DFT results

La$_2$Au$_3$Zn$_4$Ga (space group P-4m2)
functional: PBEsol
density of states within about 0.4 eV of the Fermi level: 0.616 states/eV per atom

bismuth selenobromide, neutral Bi-on-Br antisite in a sheet, 36-atom host supercell
functional: r²SCAN+rVV10
remark: doubtful: differences from other cells or methods may come from unequal k-meshes, smearings or other settings
largest spin moment on one atom: 0.984 μB

ordered Fe$_3$Ga$_{0.5}$Al$_{0.5}$ (space group P4/mmm), Ni replacing Fe (next to 4 Al and 8 Fe), Ni doping level: 16.7%
functional: HSE06
density of states within about 0.4 eV of the Fermi level: 0.369 states/eV per atom
spin polarisation near the Fermi level: -30.65 %
net spin moment of the cell: 14.6 μB
largest spin moment on one atom: 3.092 μB

Ca$_2$SnTe$_3$ (space group P-3m1)
functional: HSE06
electron effective mass: 0.23 m_e